monoclinic PtPdNi2Si4 (Pm) by optB86b-vdW (remark: doubtful: it includes the strain energy of another functional's geometry) → formation enthalpy -0.53 eV atom⁻¹
hexagonal VSeTe (P-6m2), (0001) plane strained biaxially by -3.6%, remaining dimensions unchanged by DFT-LDA → electronic density of states near the Fermi level (within about 0.2 eV) 1.008 states/eV per atom, degree of spin polarisation around E_F -6.85 %, maximum atom-resolved spin moment 0.547 μ_B
SnSi3CGe3 (Cm) by PET-MAD-S 1.6 (machine-learned potential) → elastic Debye temperature θ_D 428.6 K
hexagonal NbWS4 (P-6m2), +1.6% (0001) biaxial strain by DFT-LDA → electronic density of states near the Fermi level (within about 0.2 eV) 0.449 states/eV per atom
tetragonal Bi2RuAlO6 (P4/mmm) by DFT (PBE) (remark: doubtful: it includes the strain energy of another functional's geometry) → formation enthalpy -1.37 eV atom⁻¹
TaCrMo2N4 (P-6m2), -1.5% uniaxial strain along [11-20] by PET-OMat-S (machine-learned potential) → strain energy per atom 3.373 meV atom⁻¹, stress along the uniaxial loading direction (positive for tension) -7.401 GPa
CsCl-type MnRh by DFT (PBEsol) → C12 163.0 GPa, C44 122.4 GPa, maximum atom-resolved spin moment 3.361 μ_B [measured: MnRh (tetragonal CuAu (L1_0) type, P4/mmm): ordered moment 2.3 μB (for Mn, 77 K, neutron diffraction)]
trigonal Ge2SbGaTe5 (P3m1), -1% (0001) biaxial strain by rev-vdW-DF2 → average volume per atom 28.1 Å^3/atom